formula & symmetry & system & functional & remark & result \\
\hline
Rb$_2$PdAsP & P2$_1$/m & ε$_{biax}$ = -2.4% in the (001) plane & PBEsol & without LO-TO splitting & ω$_{max}$(Γ) 401 1/cm \\
Hg$_2$TeSe & Pmn2$_1$ & - & BEEF-vdW & - & maximum zone-centre phonon frequency ω$_{max}$ of the modelled cell 160.0 1/cm; mixing enthalpy with respect to Pnma HgSe and Pnma HgTe 9.145 meV per atom \\
Pd$_3$InSnBi & R3 & keeping the Au$_3$InSnBi lattice & HSE06 & - & frequency of the lowest Γ-point optical mode (negative values denote imaginary frequencies) 39.05 1/cm \\
Ca3PCl3 & Pm & on the lattice of Cd3PCl3 & r2SCAN & - & frequency of the lowest Γ-point optical mode (negative values denote imaginary frequencies) 31.25 1/cm; one-third of the trace of the high-frequency dielectric tensor 3.425; long-wavelength index of refraction (isotropic average) 1.851 \\
CsMgBiBr6 & P312 & - & r2SCAN & without LO-TO splitting & ω$_{max}$(Γ) 235 1/cm \\
Si$_2$Se$_3$S & Fmm2 & - & HSE06 & - & calculated VBM–CBM gap 0.00 eV \\
CrFe$_2$ZnN & P4/mmm & - & PBEsol & - & average DOS within approximately ±0.2 eV of the Fermi level 0.921 states/eV per atom; spin polarization P close to the Fermi level 3.35 %; VRH shear modulus G 131.0 GPa; Hill-averaged Young's modulus 324.3 GPa; elastic modulus C$_{11}$ 381.3 GPa; elastic modulus C$_{12}$ 73.00 GPa \\
sudovikovite (platinum diselenide) & - & keeping the CrSe$_2$ lattice & r2SCAN & - & calculated minimum direct band gap 0.843 eV \\